{"compound": "one C-for-Al substitution 2.8 Å deep in RuAl(100) with Al termination", "system": "C relaxes off the site", "method": "rev-vdW-DF2", "height h of C above the top atoms of the bare surface [Å]": -3.94, "deviation of the carbon atom from the regular lattice position [Å]": 1.13, "d_min(C–Ru) [Å]": 2.03, "d_min(C–Al) [Å]": 2.08, "AIM atomic charge q_C [e]": -0.88, "maximum host-atom displacement Δr_max [Å]": 0.23}